Computed values

## monoclinic Ca₂HfZrSb₃P (Pm)
DFT (PBEsol) results
mean atomic volume: 25.2 Å³/atom

## B5N3PAs (Imm2), at 2 GPa
GFN1-xTB (tight binding) results
computed minimum direct band gap: 2.889 eV

## monoclinic CuAg₂C₃N₃S₃ (Cm), +2.4% equibiaxial strain in (001)
BEEF-vdW results
strain energy per atom: 2.216 meV atom⁻¹
⟨σ∥⟩ (tension positive): 0.746 GPa

## hexagonal ScHf₃Ta₂ (P6̄2m)
DFT (PBEsol) results
DOS within ~0.2 eV of EF: 1.195 states/eV per atom
Drude plasma energy ħω_p averaged over directions: 2.881 eV
ħω_p,ab: 2.845 eV
ωp ∥ c: 2.952 eV
mean ρ0 × λ over crystal directions: 14.23 10⁻¹⁶ Ω m²
in-plane ρλ product: 15.36 10⁻¹⁶ Ω m²

## triclinic KAgCdSeS (P1̄)
hybrid DFT (HSE06) results
remark: doubtful: it includes the strain energy of another functional's geometry
energy of mixing ΔE_mix (reference states: KAgCdSe₂ and KAgCdS₂, both in space group P2/c): 0.097 meV atom⁻¹

## Al5NP3Sb (Cm)
SevenNet-l3i5 (machine-learned potential) results
mean atomic volume: 19.6 Å³/atom

## tetragonal Al₂Te₅ (I4/m)
DFT (r2SCAN) results
mean atomic volume: 33.2 Å³/atom

## tetragonal Sc₂ZrTiAg₈ (I4/mmm)
DFT (LDA) results
magnetic moment: 0.05 μB/atom